- 3R-MoSe2 in R3m, sheet, 1 layer: PBE+D3(BJ) ionization energy 5.3 eV